[r²SCAN] Ba16Al31SbO64 [P1, no. 1]: net magnetization = 0.0 μB per atom
[r²SCAN] Co2MnSb [P4/mmm, no. 123]: net magnetization = 1.5 μB per atom
[r²SCAN] ThZn3Ga [I4mm, no. 107]: net magnetization = 0.0 μB per atom
[r²SCAN] Y6In2N [Fm-3m, no. 225] (remark: the magnetic order is undecided): net magnetization = 0.1 μB per atom
[r²SCAN] Ti2FeRu4RhB2 [P2/m, no. 10]: net magnetization = 0.0 μB per atom [expt.: Ti2FeRu4RhB2 (P4/mbm): saturation moment per atom 0.06 μB (5 K, at 7 T)]
[HSE06+D3] Mo7SeF48 [Im-3m, no. 229]: net magnetization = 0.0 μB per atom
[GGA-PBEsol] Hf5Al2C3 [R-3m]: net magnetization = 0.0 μB per atom
[r2SCAN+rVV10] CuGa3As2Te2 [C2, no. 5]: net magnetization = 0.0 μB per atom
[r2SCAN+rVV10] TaWS4 [Pmmn, no. 59]: net magnetization = 0.0 μB per atom
[r²SCAN] LaCu3 [R-3m, no. 166]: net magnetization = 0.0 μB per atom
[r²SCAN] KNaO [P4/nmm]: net magnetization = 0.0 μB per atom
[GGA-PBEsol] Tc5Si3 [I4/mcm, no. 140]: net magnetization = 0.0 μB per atom
[HSE06+D3] CdSiP2 [I-42d]: net magnetization = 0.0 μB per atom
[HSE] Sr7AgTi6Ir2O24 [P1, no. 1]: net magnetization = 0.1 μB per atom
[r2SCANh] Cu16Ga15BTe16S16 [P1, no. 1]: net magnetization = 0.0 μB per atom
[r²SCAN] Ni3RhGe4 [Pm, no. 6]: net magnetization = 0.0 μB per atom